With SG4, we obtain for a neutral lanthanum-on-calcium antisite defect (La_Ca) in CaLaSe2 (I4_1/amd) (32-atom supercell) a DOS near EF (about ±0.4 eV) of 0.418 states/eV per atom. With LDA, we obtain for a platinum substitutional on palladium (Pt_Pd) (site 1 of 5) in Pd7Ag5 (Pmm2) (site fraction 1/21) a DOS near EF (about ±0.4 eV) of 0.868 states/eV per atom. With r2SCAN+SOC, we obtain for an arsenic substitutional on antimony (As_Sb) (9-fold site) in BaPd6Sb4 (P-6m2) (site fraction 1/12) a DOS near EF (about ±0.4 eV) of 0.469 states/eV per atom. Calculations on Ta2PdSe6 (C2/m) with rev-vdW-DF2 yield a DOS near EF (about ±0.4 eV) of 0.207 states/eV per atom. Calculations on a neutral Ag vacancy (site 1 of 2) in CaAg2TeSe4 (Imma) (32-atom cell) with r²SCAN yield a DOS near EF (about ±0.4 eV) of 0.349 states/eV per atom. With LDA, we obtain for a neutral Si vacancy (site 2 of 2) in Cu2Si (P-62m) (27-atom cell) a DOS near EF (about ±0.4 eV) of 0.275 states/eV per atom. Calculations on TiNb5Mo6 (Immm) with HSE yield a DOS near EF (about ±0.4 eV) of 0.754 states/eV per atom. Calculations on a fluorine substitutional on nitrogen (F_N) in anti-NiAs-type NbN (25% F doping) with LDA (VWN)+SOC yield a DOS near EF (about ±0.4 eV) of 0.551 states/eV per atom.